Calculated properties

At the r2SCAN with HSE06 band edges level, an ytterbium-on-silver substitution in AgAlS$_4$Zn$_2$ (space group I$\bar{4}$2m) (in the growth that favours it most) shows a formation energy (charge +2, Fermi level at VBM) of -0.90 eV, a formation energy (charge +1, Fermi level at VBM) of -0.24 eV, a formation energy (charge 0, Fermi level at VBM) of 2.80 eV and a formation energy (charge -1, Fermi level at VBM) of 6.17 eV.
At the r²SCAN level, the (100) surface of NbSiSb (space group P4/nmm) (ending in NbSiSb over NbSiSb) shows a work function φ of 4.33 eV.
At the r2SCAN with HSE06 band edges level, a vacancy on the oxygen sublattice in Bi$_2$La$_4$O$_9$ (space group P1) (site 1a at 0.17 0.6 0.58) shows a (2+/+) thermodynamic transition level above the valence band edge of 2.55 eV and a (2+/+) thermodynamic transition level below the conduction band edge of 1.06 eV.
At the r2SCAN+rVV10 level, F$_4$NaO$_2$Re (space group P$\bar{4}$2$_1$m) shows an exfoliation energy (E$_{exf}$) of 16.8 meV/Å^2, an energy cost per atom of exfoliating a layer of 25 meV atom⁻¹, a single-layer ionisation potential of 9.43 eV and an electron affinity of an isolated layer of 5.64 eV.